Simulation summary

GGA-PBEsol run on tetragonal BaIr2P2 (space group I4/mmm, No. 139), wavelength: 633, thickness: 10 finished: chroma in the L*a*b* color space = 8, solar absorptance α_s (flat surface) = 54 %, visible light transmittance of a 10 nm thick film = 38 %, spectral width of the hyperbolic region = 0.00 eV
r²SCAN+rVV10 run on 211 MAX phase Ta2AlC, wavelength: 633, thickness: 10 finished: chroma in the L*a*b* color space = 5, solar absorptance α_s (flat surface) = 47 %, visible light transmittance of a 10 nm thick film = 30 %, spectral width of the hyperbolic region = 0.00 eV
r2SCAN meta-GGA run on orthorhombic Sc3RuC4 (space group Immm, No. 71), wavelength: 633, thickness: 10 finished: chroma in the L*a*b* color space = 4, solar absorptance α_s (flat surface) = 53 %, visible light transmittance of a film 10 nm thick = 30 %, spectral width of the hyperbolic region = 0.11 eV, difference in %R between polarizations (λ = 633 nm) = 23 points, volume-normalized absorption cross-section of a small spherical particle in water, averaged over λ = 400–700 nm = 13.3 μm² per μm³
r2SCAN meta-GGA run on orthorhombic PaWBeB (space group P212121, No. 19), wavelength: 633, thickness: 10 finished: chroma in the L*a*b* color space = 3, solar absorptance α_s (flat surface) = 38 %, visible light transmittance of a film 10 nm thick = 18 %, spectral width of the hyperbolic region = 0.00 eV, difference in %R between polarizations (λ = 633 nm) = 3 points
GGA-PBEsol run on hexagonal SrRh4Zn6 (space group P-6m2, No. 187), wavelength: 633, thickness: 10 finished: chroma in the L*a*b* color space = 6, solar absorptance α_s (flat surface) = 34 %, visible light transmittance of a film 10 nm thick = 28 %, spectral width of the hyperbolic region = 0.00 eV, difference in %R between polarizations (λ = 633 nm) = 1 points, volume-normalized absorption cross-section of a small spherical particle in water, averaged over λ = 400–700 nm = 19.8 μm² per μm³
GGA-PBEsol run on hexagonal SrRh4Ge6 (space group P-6m2, No. 187), wavelength: 633, thickness: 10 finished: chroma in the L*a*b* color space = 9, solar absorptance α_s (flat surface) = 41 %, visible light transmittance of a film 10 nm thick = 31 %, spectral width of the hyperbolic region = 0.00 eV, difference in %R between polarizations (λ = 633 nm) = 9 points, volume-normalized absorption cross-section of a small spherical particle in water, averaged over λ = 400–700 nm = 16.0 μm² per μm³
GGA-PBE run on cubic YTe7 (space group Pm-3m, No. 221), wavelength: 532, thickness: 10 finished: chroma in the L*a*b* color space = 17, solar absorptance α_s (flat surface) = 12 %, visible light transmittance of a 10 nm thick film = 53 %, spectral width of the hyperbolic region = 0.00 eV
r2SCAN meta-GGA run on tetragonal Li2CuSi2 (space group I41/amd, No. 141), wavelength: 633, thickness: 10 finished: chroma in the L*a*b* color space = 21, solar absorptance α_s (flat surface) = 44 %, visible light transmittance of a film 10 nm thick = 66 %, spectral width of the hyperbolic region = 0.00 eV, difference in %R between polarizations (λ = 633 nm) = 17 points
r2SCAN meta-GGA run on orthorhombic W2BeB (space group Amm2, No. 38), wavelength: 633, thickness: 10 finished: chroma in the L*a*b* color space = 2, solar absorptance α_s (flat surface) = 40 %, visible light transmittance of a 10 nm thick film = 28 %, spectral width of the hyperbolic region = 0.00 eV
r2SCAN meta-GGA run on orthorhombic Ga4Al6Sn (space group Immm, No. 71), wavelength: 633, thickness: 10 finished: chroma in the L*a*b* color space = 0.00, solar absorptance α_s (flat surface) = 10 %, visible light transmittance of a film 10 nm thick = 8 %, spectral width of the hyperbolic region = 0.00 eV, difference in %R between polarizations (λ = 633 nm) = 4 points, volume-normalized absorption cross-section of a small spherical particle in water, averaged over λ = 400–700 nm = 3.0 μm² per μm³
r2SCAN meta-GGA run on rhombohedral Ga2NbS2 (space group R3m, No. 160), wavelength: 633, thickness: 10 finished: chroma in the L*a*b* color space = 7, solar absorptance α_s (flat surface) = 39 %, visible light transmittance of a film 10 nm thick = 31 %, spectral width of the hyperbolic region = 0.94 eV, difference in %R between polarizations (λ = 633 nm) = 4 points
GGA-PBEsol run on NiGeSe (space group F-43m), wavelength: 633, thickness: 10 finished: chroma in the L*a*b* color space = 7, solar absorptance α_s (flat surface) = 40 %, visible light transmittance of a film 10 nm thick = 17 %, spectral width of the hyperbolic region = 0.00 eV, difference in %R between polarizations (λ = 633 nm) = 0 points, volume-normalized absorption cross-section of a small spherical particle in water, averaged over λ = 400–700 nm = 9.2 μm² per μm³
GGA-PBEsol run on tetragonal Ca2MgTl3 (space group P4/mmm, No. 123), wavelength: 300, thickness: 10 finished: chroma in the L*a*b* color space = 16, solar absorptance α_s (flat surface) = 24 %, visible light transmittance of a 10 nm thick film = 41 %, spectral width of the hyperbolic region = 0.00 eV
r²SCAN+rVV10 run on trigonal Mo2In9S4 (space group P-3m1, No. 164), wavelength: 633, thickness: 10 finished: chroma in the L*a*b* color space = 7, solar absorptance α_s (flat surface) = 18 %, visible light transmittance of a film 10 nm thick = 29 %, spectral width of the hyperbolic region = 0.16 eV, difference in %R between polarizations (λ = 633 nm) = 9 points
GGA-PBE run on cubic SrPd (space group Pm-3m, No. 221), wavelength: 633, thickness: 10 finished: chroma in the L*a*b* color space = 12, solar absorptance α_s (flat surface) = 41 %, visible light transmittance of a 10 nm thick film = 39 %, spectral width of the hyperbolic region = 0.00 eV
GGA-PBEsol run on YAl2 (space group P63/mmc), wavelength: 633, thickness: 10 finished: chroma in the L*a*b* color space = 2, solar absorptance α_s (flat surface) = 40 %, visible light transmittance of a film 10 nm thick = 17 %, spectral width of the hyperbolic region = 0.00 eV, difference in %R between polarizations (λ = 633 nm) = 6 points, volume-normalized absorption cross-section of a small spherical particle in water, averaged over λ = 400–700 nm = 10.5 μm² per μm³
GGA-PBEsol run on hexagonal BaPtSn (space group P-6m2, No. 187), wavelength: 532, thickness: 10 finished: chroma in the L*a*b* color space = 15, solar absorptance α_s (flat surface) = 44 %, visible light transmittance of a film 10 nm thick = 54 %, spectral width of the hyperbolic region = 0.00 eV, difference in %R between polarizations (λ = 532 nm) = 33 points
GGA-PBEsol run on Pd4HgIn3 (space group Im-3m), wavelength: 800, thickness: 10 finished: chroma in the L*a*b* color space = 9, solar absorptance α_s (flat surface) = 31 %, visible light transmittance of a 10 nm thick film = 50 %, spectral width of the hyperbolic region = 0.00 eV
r2SCAN meta-GGA run on NaBaCd4As4 (space group P2/m), wavelength: 1550, thickness: 10 finished: chroma in the L*a*b* color space = 12, solar absorptance α_s (flat surface) = 69 %, visible light transmittance of a film 10 nm thick = 65 %, spectral width of the hyperbolic region = 0.00 eV, difference in %R between polarizations (λ = 1550 nm) = 10 points
r²SCAN+rVV10 run on rhombohedral Nb2PTe2 (space group R-3m, No. 166), wavelength: 633, thickness: 10 finished: chroma in the L*a*b* color space = 5, solar absorptance α_s (flat surface) = 50 %, visible light transmittance of a 10 nm thick film = 21 %, spectral width of the hyperbolic region = 0.44 eV
r²SCAN+rVV10 run on hexagonal ordered YHg0.5Zn1.5 (space group P6/mmm, No. 191), wavelength: 633, thickness: 10 finished: chroma in the L*a*b* color space = 18, solar absorptance α_s (flat surface) = 40 %, visible light transmittance of a film 10 nm thick = 42 %, spectral width of the hyperbolic region = 0.00 eV, difference in %R between polarizations (λ = 633 nm) = 6 points
GGA-PBEsol run on cubic PdAsS (space group P213, No. 198), wavelength: 633, thickness: 10 finished: chroma in the L*a*b* color space = 8, solar absorptance α_s (flat surface) = 49 %, visible light transmittance of a 10 nm thick film = 34 %, spectral width of the hyperbolic region = 0.00 eV
GGA-PBEsol run on trigonal CaAuZnP2 (space group P3m1, No. 156), wavelength: 633, thickness: 10 finished: chroma in the L*a*b* color space = 3, solar absorptance α_s (flat surface) = 58 %, visible light transmittance of a 10 nm thick film = 43 %, spectral width of the hyperbolic region = 0.00 eV
r2SCAN meta-GGA run on cubic LiAu2Ga (space group Fm-3m, No. 225), wavelength: 633, thickness: 10 finished: chroma in the L*a*b* color space = 14, solar absorptance α_s (flat surface) = 21 %, visible light transmittance of a 10 nm thick film = 36 %, spectral width of the hyperbolic region = 0.00 eV